Computed values

## Si3GeSn2 (space group Imm2), (100) surface plane, d_slab = 6.1 Å, hydrogen termination
DFT-r2SCAN results
conduction band minimum below the vacuum level: 3.63 eV

## Cu (space group I4/mmm), neutral Cu vacancy, under -0.8% of biaxial strain in the (001) plane, 27-atom cell, from the pure elements
GFN1-xTB (tight binding) results
remark: doubtful: it relaxed to a cell whose proportions differ from the given one's by over 8%
formation enthalpy: 0.09 eV
measured: Cu (Fm-3m): vacancy formation energy 1.17 eV (monovacancy, trapping model analysis, positron annihilation)

## rhombohedral germanium telluride, neutral Ge vacancy (V_Ge), in the tellurium-rich limit, using a cell of 32 atoms
DFT-r2SCAN results
remark: doubtful: it includes the strain energy of another functional's geometry
formation enthalpy: 0.62 eV

## GeSi2N4 (space group Cc), N-site O (O_N) (site 2 of 4), 1 out of 16
DFT-PBE results
substitution energy: 0.50 eV

## AlGa2InO6 (space group R3), neutral In vacancy (V_In), 40 atoms per supercell
PBEsol+D3 results
net spin magnetisation per cell: 2.999 μB
largest local magnetic moment (spin contribution): 0.304 μB

## aluminum thiophosphate (space group I-4), (100) surface plane, 8.3 Å slab
HSEsol results
VBM depth below vacuum: 7.17 eV

## Pd3Pt2 (space group Immm), (001) surface plane, 13.9 Å slab
DFT-PBE results
electronic density of states near the Fermi level (within about 0.2 eV): 2.085 states/eV per atom

## CuAl (space group P2_1/m), (010) surface plane, 5.4 Å slab
DFT-PBEsol results
surface energy: 1.51 J/m^2

## WNbTeS3, two-dimensional structure
WC results
remark: doubtful
electronic density of states near the Fermi level (within about 0.4 eV): 0.495 states/eV per atom

## AlCu2Co (space group R-3m), neutral Cu vacancy (V_Cu), 36-atom supercell, referenced to the pure elements
DFT-r2SCAN results
remark: doubtful: it includes the strain energy of another functional's geometry
formation enthalpy: 1.19 eV

## SnGeSeTe (space group R3m), (11-20) surface, 8.4 Å film
DFT-r2SCAN results
surface energy: 0.24 J/m^2

## TaRu3 (space group Pm-3m), (111) surface, 4.5 Å film
DFT-r2SCAN results
electron work function: 4.70 eV